Simulation summary

| Crystal | Symmetry | Case | Method | Remark | Result |
|---|---|---|---|---|---|
| substitutional In at a site 4.2 Å below the Ru(0001) surface | - | - | BEEF-vdW on rescaled rev-vdW-DF2 geometries | the same calculation in rev-vdW-DF2 missed its lab check on pure metals | reaction energy of In-for-Ru substitution by InH3 gas, with 3/2 H2(g) and solid Ru as by-products -0.98 eV |
| AlHCl2(ads) → AlHCl(ads) + Cl(ads) on Al3Sc(111) with mixed Al/Sc termination | - | - | harmonic transition-state theory on r2SCAN+rVV10//rev-vdW-DF2 | the same calculation in rev-vdW-DF2 missed its lab check on barriers | log10 of the forward rate coefficient in s⁻¹ at 200 °C 12.0; log10 of the forward rate coefficient in s⁻¹ at 300 °C 12.1; log10 of the forward rate coefficient in s⁻¹ at 400 °C 12.1; log10 of the reverse rate constant in s⁻¹ at 300 °C, per site at unit coverages 9.0; log10 of the reactive sticking coefficient at 300 °C 0.0 |
| the gas-phase reaction MoH2Cp2 + Si(O)(OSiH3)2 → MoH(OSiH(OSiH3)2)Cp2 | - | second reactant: a molecular model of a silanone, which is an Si=O; surface modeled: silica | transition-state theory with Eckart tunneling on PW6B95-D3(BJ)//ωB97X-D3(BJ) | not checked against measurements; overstated, as the saddle lies below the reactants | log10(k∞/cm³ molecule⁻¹ s⁻¹) at 100 °C -10.6; log10(k∞/cm³ molecule⁻¹ s⁻¹) at 200 °C -11.8; log10(k∞/cm³ molecule⁻¹ s⁻¹) at 300 °C -12.5; log10(k∞/cm³ molecule⁻¹ s⁻¹) at 400 °C -13.0 |
| amorphous SiO2 surface bearing 4.1 OH per square nanometre | - | etch step (*O)3Si(OH) + HF(g) → (*O)3SiF + H2O(g) (HF replacing OH), at one SiO₄ unit with initial-state Si–O distances of 1.59, 1.61, 1.64 and 1.65 Å, lateral cell area 1.45 nm² | r2SCAN+rVV10 | this method missed its lab check on barriers; a lower path may exist; one patch of a glass that a learned potential made; one site of one small amorphous model; the surface is metastable, as it has a lower form | intrinsic activation energy (relative to the adsorbed reactant) 1.48 eV; ETS relative to the separated reactants 0.74 eV; activation energy of the reverse reaction, measured from the adsorbed products 1.61 eV |
| amorphous InGaZnO4 with 6.9 OH per nm² | - | reaction O-Zr(NMe2)3* + H2O → O-Zr(NMe2)2(OH)* + HNMe2 (co-reactant's ligand exchange; following O-H* + Zr(NMe2)4 → O-Zr(NMe2)3* + HNMe2; the grafted Zr is bonded to one O and one OH of the surface), 1.16 nm² cell | HSE06-D3(BJ)//r2SCAN+rVV10 | r2SCAN+rVV10 missed its lab check on barriers; a higher saddle may lie on the way; a lower path may exist; one patch of a glass that a learned potential made | activation barrier from the adsorbed state 0.84 eV; TS energy vs. separated reactants -0.23 eV; reverse reaction barrier relative to the adsorbed product state 1.07 eV |
| tantalum disilicide (TaSi2) | P6222, hexagonal | stoichiometric composition | r2SCAN + transition-state theory with r2SCAN vibrations | this method missed its lab check on diffusion in compounds; a lower path may exist | diffusion activation energy Q of Si in the c direction at 300 °C (net atomic transport, not tracer) 2.91 eV; log10 of the mass-transport (non-tracer) diffusion coefficient of Si along the c axis in cm²/s at 100 °C -40.8; log10 of the mass-transport (non-tracer) diffusion coefficient of Si along the c axis in cm²/s at 300 °C -27.1; log10 of the mass-transport (non-tracer) diffusion coefficient of Si along the c axis in cm²/s at 400 °C -23.3; D0 of Si for net transport (not tracer), ∥ c 0.03 cm²/s; activation volume for net-transport (non-tracer) diffusion of Si along the c axis 1.01 atomic volumes |
| copper (Cu) | Fm-3m, cubic | Al randomly substituted for Cu, concentration of 12.0 per 100 host sites | LDA on PBEsol geometries | - | density of states at the Fermi level 0.30 states/(eV atom) |
| the reaction HCOOH* + O* → HCOO* + OH* on Mo(321) | - | - | harmonic transition-state theory on rev-vdW-DF2 | this method missed its lab check on barriers | log10(kf/s⁻¹) at 200 °C, per site at unit coverages 11.6; log10(kf/s⁻¹) at 300 °C, per site at unit coverages 11.7; log10(kf/s⁻¹) at 400 °C, per site at unit coverages 11.7; log10 of the reverse rate constant in s⁻¹ at 300 °C, per site at unit coverages 5.7 |
| a shorted capacitor of tetragonal (P4mm) BaTiO3 (001) between Pt(001) electrodes | - | 16 cation planes thick, ending in TiO2 below and BaO above, fcc Pt strained to fit the film, abrupt single-domain model, polarized toward the top interface, at the interface that the polarization points toward | r2SCAN+rVV10 | not checked against measurements | distance between the film's outermost cation plane and the first electrode plane 3.14 angstrom; buckling of the interfacial electrode plane 0.06 angstrom; Bader charge summed over the near half of the electrode, per interface area -1.78 e/nm²; ⟨q_Bader⟩ of the film's outermost O atoms -1.22 e; maximum height of the film's O atoms above its outermost cation plane -0.19 angstrom |
| GaAs(110), with one OH on each top Ga and one H on each top As | - | etch step *Ga + *OH + HI(g) → *Ga-I + H2O(g) (HI turning OH into H2O), 1.35 nm² slab cell | r2SCAN+rVV10 | not checked against measurements; a higher saddle may lie on the way; the saddle covers only a later part of the step; the saddle covers only part of the step; the surface is metastable, as it has a lower form | activation energy of the reverse reaction, measured from the adsorbed products 0.56 eV |
| Rh (fcc) sigma-3 (112)[1-10] symmetric tilt grain boundary containing Sn | - | solute coverage of one atom per 0.71 nm² | r2SCAN | not checked against measurements | ΔE_seg,FS from substitutional bulk Rh, minimum-energy site on either fracture surface, negative if bound -1.68 eV |
| gaseous V(OMe)4⁻ | - | triplet, anion of: tetramethoxovanadium | r2SCAN-D4//ωB97X-D3(BJ) | the singlet is spin-contaminated, so the true gap is probably about twice this | electronic energy of the singlet state with respect to the triplet state 0.64 eV |
| reaction in which Br2 oxidizes the Si-Si bond of the silicon model cluster Si(SiH3)2(OH)-SiH3 in water | - | single-step oxidation in 1 M etchant, 3 extra water molecules treated explicitly | PBE0-D3(BJ)/SMD//B3LYP-D4 | this method missed its lab check; a structure keeps a stray imaginary mode | G_rel of the reactant complex (RC) at 25 °C, with the infinitely separated reactants set to zero 17.7 kJ mol⁻¹ |
| a CuInP2S6-type monolayer of CuInP2S6 in its polar form | - | the polar form is taken with its dipole pointing up, doped by two symmetric gates, carriers at 300 K, atoms held fixed, steps are vacuum above minus below, each extrapolated to the plane midway between the outermost atoms | PBEsol with spin-orbit coupling | not checked against measurements | out-of-plane potential step at hole sheet concentration ps = 10×10¹³ cm⁻² 468.0 mV; out-of-plane potential step at hole sheet concentration ps = 3×10¹³ cm⁻² 452.3 mV; out-of-plane potential step at hole sheet concentration ps = 1×10¹³ cm⁻² 433.8 mV; potential step at charge neutrality 415.7 mV; Δφ (1×10¹³ electrons/cm²) 407.3 mV; Δφ (3×10¹³ electrons/cm²) 391.0 mV |
| clean (110) surface of NiAl | - | intact adsorbed W(CO)6, adsorption density 1.08 nm⁻² | r2SCAN on r2SCAN+rVV10 geometries | at best metastable, as a reacted form is lower | adsorbate-modified work function 4.80 eV |
| monocation [Sr(H3SiO4)(H2O)6]⁺ in water solution | - | distorted dodecahedral, singlet, ligand bound by 1 O and 1 OH, protonated at O ×2 and coordinated O; ligand, in any protonation state: silicate | B3LYP-D4/C-PCM with no outer waters | - | largest harmonic vibrational wave number ν̃ 3855 cm^-1 |
| Si(001)-(2×1):Cl surface, apart from the reacting sites | - | reaction SiCl2(g) → SiCl2* (addition to dangling bonds; the Si atom bridges the two sites) at the two atoms of one dimer (bare Si and bare Si), in-plane supercell area 2.36 nm² | r2SCAN+rVV10 | the saddle may be that of another motion | change in activation energy on including ZPE, with the adsorbed state as the initial state -0.02 eV; zero-point energy correction to the transition-state energy relative to the separated reactants 0.05 eV |
| Ca:ZrO2 in the antipolar Pbca phase, 3.12 cation% Ca, with compensating V_O on 1.56% of O sites | - | in-plane lattice fixed to the polar phase's (111) plane at -2% biaxial strain, most stable orientation of this phase, one Zr31CaO63 special quasirandom structure | LDA | not checked against measurements | film energy relative to the polar orthorhombic phase (Pca2_1) film -17.6 meV per formula unit |
| single Ru adatom on the Al/Ru-terminated surface of the Os2Al3-type Ru2Al3(110) slab | - | without surface reconstruction | RPBE | not checked against measurements; its lowest form is Ru on Al's site plus Al adatom; uses lower magnetic states in which it wasn't relaxed; this ideal face wouldn't be stable in equilibrium | effective energy of formation at 300 °C with respect to the bulk stoichiometric crystal 1.46 eV |
| bare (111) surface of Cu2O | - | ordered monolayer of the alcohol C4H10O (R-OH → RO* + H*, R = butyl, H* on a surface anion), 4.84 molecules/nm², 3 per cell | r2SCAN+rVV10 on rev-vdW-DF2 geometries | not checked against measurements; a non-stoichiometric surface may be more stable; not every molecule is bonded to the surface; protons moved, so the layer isn't quite the equation's product; includes a rearrangement of the surface | reaction energy per molecule relative to the uncoated surface and gas-phase molecules (negative = favorable) -1.38 eV |
| amorphous Si2N2O surface terminated with 1.7 NH2, 3.4 OH and 3.4 NH groups per nm² | - | reaction O-H* + B2H6 → O-BH2* + BH3* + H2 (with further changes of bonds), in-plane cell area 1.18 nm² | rev-vdW-DF2//r2SCAN+rVV10 | not checked against measurements; its edge-sharing tetrahedra may be unusually reactive; one patch of a glass that a learned potential made; other bonds change too; the gaseous product is hardly bound there; the slab has a lower form | energy change of reaction from isolated reactants to adsorbed products -0.20 eV |
| Mo_4 cluster on the clean MgO(100) surface | - | no chemical reaction with the support | PBEsol | the same calculation in r2SCAN+rVV10 missed its lab check; the heaped form may be barely stable, or a saddle | energy of the heaped or upright form less the flat-lying form 0.79 eV |
| F at the Mo(110)/α-quartz SiO2(0001) coincidence interface with O-terminated SiO2 | - | one solute per 1.19 nm² of interface, lattice-matched at 17:6 surface cells with a 4.7° twist, mismatch strain of -0.9% and -4.3% taken up by SiO2 | r2SCAN | not checked against measurements; an idealized interface, with no sites tried inside the SiO2; the partner has distorted; the conductor would break within itself first; the fracture surfaces are metastable; the bare oxygen-rich face may have a lower form | free-surface segregation energy in molybdenum, solute on the Mo fracture surface, referenced to a bulk substitutional site (negative if bound) -5.79 eV |
| 4H-silicon carbide | P63mc, hexagonal | interstitial rhodium atom (Rh_i), net magnetization 2 μB (q = +1), 1 μB (q = 0), metastable geometry for q = 0 | HISS | the spin is unsure; the carrier changes its orbital on the way; other motions may carry the capture; one vibration describes it poorly; such barriers missed their lab check, and real ones can be far lower | activation barrier for capture of a hole at charge 0, Marcus model 0.11 eV |